First-principles data

At the r²SCAN level, an O atom (bonded to 2 In and 2 Zn; 3.35 Å from the defect) at an O vacancy (charge +2; the missing O was bonded to 2 In and 2 Zn; nearest metals Zn at 2.3 Å, In at 2.4 Å, In at 2.4 Å, Zn at 2.7 Å and In at 3.8 Å) in amorphous In-Zn oxide (In:Zn = 5:1) (remark: such values missed their lab check; a learned potential made the glass) shows a ¹⁷O quadrupole coupling constant (C_Q) of -2.18 MHz and an EFG asymmetry parameter η of 0.33.